r2SCAN on r2SCAN+rVV10 geometries predicts that a surface Ir atom (bonded to O and 9 Ir, and to C of the adsorbate; 1.2 Å below the adsorbate-free surface's top heavy atom; one of 2 alike) beside reacted Mo(CO)6 (split into C5MoO5 (on Ir and O) and CO (on Ir)) on (2×2) phase of fcc-site O on Ir(111) at 1/4 ML coverage (adsorbed at an areal density of 0.98/nm²) (remark: other products may be lower) has a ground-state partial charge on Ir from Bader analysis of 0.28 e, a Bader charge of Ir with the core hole (hole charge included) of 0.12 e and a range of initial-state Ir 4f7/2 core-level shifts among like atoms (max − min) of 0.06 eV.